DFT results

tetragonal Be3PdS4 (P42/mmc), temperature: 300, bands: hse06, carriers: holes, doping: 19 by derived from HSE06 and from r2SCAN's bands fitted to HSE06's (with spin-orbit coupling) → theoretical energy gap including spin-orbit interaction 2.77 eV
LiZn2BO4 (Pmn21) by r2SCAN, averaged at 300 K → average hole effective mass 2.37 m₀
orthorhombic HfNiZr (Fmmm) by DFT-r2SCAN → mean absorption cross section per unit volume of a small sphere in water at wavelengths from 700 to 1350 nm 3.6 μm² per μm³, mean absorption cross section per unit volume of a small sphere in water at wavelengths from 400 to 700 nm 16.1 μm² per μm³
rhombohedral BiNS2Ti2 (R-3m) by DFT-r2SCAN → volumetric mass density 6.27 g/cm³, signed distance to the hull of all other phases (positive above) 99 meV atom⁻¹, cohesive energy (E_coh) 5.02 eV atom⁻¹, DOS(E_F) 0.35 per eV per atom
Sr2HgS3 (C2/m), temperature: 300 by Boltzmann equation in PET-MAD (on a structure that the potential relaxed and DFT didn't) → directionally averaged lattice contribution to the thermal conductivity at 300 K (MLFF + BTE) 3.50 W m-1 K-1, largest principal value of the lattice thermal conductivity tensor at 300 K (machine learning interatomic potential, phonon BTE) 4.70 W m-1 K-1, LTC in the most thermally resistive direction at 300 K from the phonon Boltzmann equation with MLIP force constants 2.20 W m-1 K-1, ratio of κ_L along the most conductive direction to that along the least conductive at 300 K (Boltzmann transport, ML interatomic potential) 2.13, isotropic average of κ_l at 300 K in the absence of isotopic disorder (MLFF-based Boltzmann transport calculation) 3.50 W m-1 K-1, mean frequency-normalised phonon linewidth at 300 K from MLIP-based Boltzmann transport 2.0 %
cubic Ba3PbS4 (Pm-3m) by a calculation of effective masses (r2SCAN on HSE06's structure, without spin-orbit coupling) → hole effective mass in the lightest direction 0.318 m₀, effective hole mass m_h* along the direction of largest mass 0.318 m₀, energy separation to the next band at the valence band maximum 0.81 eV
rhombohedral BaOTeZn (R3m) by DD-r2SCANH with spin-orbit coupling → DD-r²SCANH direct–fundamental gap difference E_g,dir − E_g 0.08 eV
LiGa3 (Pm-3m) by DFT-r2SCAN → unscreened plasma frequency ω_p from the r²SCAN functional 10.17 eV, r2SCAN square-wire resistivity ρ (w = 8 nm, T = 300 K) 15.7 μΩ·cm, phonon contribution to the resistivity at 77 K (Ziman formula, r2SCAN meta-GGA) 1.34 μΩ·cm, temperature coefficient of the phonon-limited resistivity at 300 K in r2SCAN 0.35 % per K, Drude relaxation time at 300 K (r2SCAN) 6.5 fs, resistivity anisotropy ρ_max/ρ_min (r2SCAN) 1
cubic AsBaPt (P213) by DFT-r2SCAN → volume 26 Å3/atom
trigonal As2CaO6 (P-31m) by DFT-r2SCAN → optical permittivity ε_opt 3.35, frequency of the lowest-lying optical mode 193 cm-1, highest Γ-point phonon frequency including LO–TO splitting 786 cm-1, inverse effective dielectric constant (1/ε_∞ − 1/ε_0) 0.196
CaPd2Bi2 (P4/nmm) by DFT-r2SCAN → theoretical band gap 0.0 eV; vs lab value: band gap 0 eV (CaBe2Ge2 type, a metal, no gap)
triclinic NaNbO6W (P1) by DFT-r2SCAN → volumetric mass density 5.72 g/cm³, cohesive energy (E_coh) 6.16 eV atom⁻¹